Calculations on a (010)-oriented surface of monoclinic Ge2BiSbTe5 (#8) (6.2 Å film) with DFT (PBEsol) yield an electron affinity (EA) of 3.86 eV.
With AM05, we obtain for a (110)-oriented surface of gallium monoarsenide (16.0 Å film) an electron affinity (EA) of 3.84 eV. When it is measured, the electron affinity is 4.07 eV (single crystal, (110) face, photoelectric threshold minus gap).